DFT (r2SCAN) predicts that the 12 Zn atoms in amorphous InZnO_x (In/Zn = 5/1) (defect-free, quenched sample 4) (remark: not checked against measurements; a learned potential made the glass) has an average initial-state Zn 1s binding energy shift of the 8 atoms coordinated by 4 O, relative to the average over all Zn atoms of -0.02 eV and an average initial-state Zn 1s binding energy shift of the 4 atoms coordinated by 5 O, relative to the average over all Zn atoms of 0.05 eV.

DFT (r2SCAN) gives the 36 Zn atoms in amorphous In-Ga-Zn oxide (In:Ga:Zn = 2:1:3) (defect-free, quenched sample 3) (remark: not checked against measurements; a learned potential made the glass) an average initial-state Zn 1s binding energy shift of the 31 atoms coordinated by 4 O, relative to the average over all Zn atoms of -0.02 eV.